First-principles data

HSE06 predicts that a (0001) thin film of Pt3Au2 (about 12 Å thick ({111} on the underlying cubic axes), with Cu for the outermost Pt) has a calculated energy gap of 0.00 eV.
r2SCAN predicts that the (11-20) surface of YZr3C2S2 (P3m1) (3.4 Å film) has a mean distance to the closest neighbouring atom of 2.273 Å, a film thickness measured between the outermost atomic centers of 2.955 Å and a shortest nearest-neighbor distance of 2.119 Å.
SCAN+rVV10 gives the (110) surface of W8Mo (I4/mmm) (20.0 Å film) (remark: doubtful: it includes the strain energy of another functional's geometry) a γ_surf of 3.82 J/m².
r2SCAN gives the (110) surface of TiNbVSn (F-43m) (4.5 Å film) (remark: doubtful) a calculated energy gap of 0.00 eV.
PBEsol predicts that the point defect Va_V× in Hf2VN3 (P-3m1) (24-atom cell) has a density of states N(E) averaged over approximately E_F ± 0.4 eV of 0.418 states/eV per atom, a spin polarization near E_F of 6.89 %, a net spin magnetisation per cell of 0.929 Bohr magnetons and a maximum atom-resolved spin moment of 0.276 Bohr magnetons.
PBEsol+U gives the (001) surface of FeP4 (C2221) (10.9 Å film) (remark: doubtful: it includes the strain energy of another functional's geometry) a γ_surf of 1.38 J/m².
LDA gives the (101) surface of YZr4Ru5 (P4/mmm) (9.6 Å film) a work function φ of 3.21 eV.
r2SCAN predicts that the point defect Va_S× in MgCdSTe (Pmm2) (32-atom cell, from the pure elements) has a formation energy E_f of 3.69 eV.
r2SCAN gives a neutral Ag vacancy (site 1 of 5) in Ag12GaSn3 (P4/mmm) (32-atom cell) an avg. 1NN radial relaxation around the defect (+ outward, − inward) of -0.064 Å and a maximum host-atom displacement of 0.103 Å.
PET-MAD-S 1.6 (machine-learned potential) gives the point defect Te_S (next to 2 Sn and 1 Ta) in TaSn3S4Se4 (P2/m) (1 in 8) (remark: doubtful: it includes the strain energy of another functional's geometry) a substitutional energy of 0.76 eV.
r2SCANh+SOC predicts that the point defect Ru_S (3-fold site) in Sb2AsS2 (C2/m) (1 in 12) has a calculated widest gap in the density of states around E_F of 0.590 eV and a calculated energy of the lowest unoccupied state relative to the highest occupied state of 0.590 eV.
r2SCAN+rVV10 predicts that the point defect Sn_As in Cs3As (P63cm) (1 in 6) has a substitutional energy of 1.65 eV.
r2SCAN+rVV10 predicts that the (11-20) surface of Ni2Ag2In5Bi (P3m1) (9.0 Å film) (remark: doubtful: it includes the strain energy of another functional's geometry) has a γ_surf of 0.73 J/m².
PBEsol gives the point defect Va_La× in LaRu2In2B (P4/mmm) (24-atom cell, from the pure elements) a formation energy E_f of 3.16 eV.
PET-MAD-S 1.6 (machine-learned potential) gives the point defect Va_Mg× (next to 12 Mg) in Mg14ZrNi (P-6m2) (32-atom cell, from the pure elements) a formation energy E_f of 0.77 eV.
r2SCAN gives the point defect Va_Cs× (18-fold site) in ordered Cs1.5Li1.5As (R-3m) (32-atom cell) an avg. 1NN radial relaxation around the defect (+ outward, − inward) of -0.062 Å and a maximum host-atom displacement of 0.291 Å.